Computed values

With r2SCAN+rVV10, we obtain for AlCl3 adsorbed on the fluorinated α-Al2O3(0001) surface with a bridging F density of 15.3 nm⁻² (molecular adsorption, coverage 0.73 nm⁻²) (remark: not checked against measurements) an adsorption energy with respect to 1/2 Al$_{2}$Cl$_{6}$(g) of 0.31 eV.

Calculations on Al/Rh-terminated RhAl(110) with adsorbed RhCl(CO) with rev-vdW-DF2 yield a sum of net atomic Bader charges over the adsorbate of -1.32 e, a ΔΦ$_{ads}$ at an area of 1.01 nm² per adsorbate of 0.44 eV and a highest harmonic wavenumber of the adsorbate of 1829 cm^-1.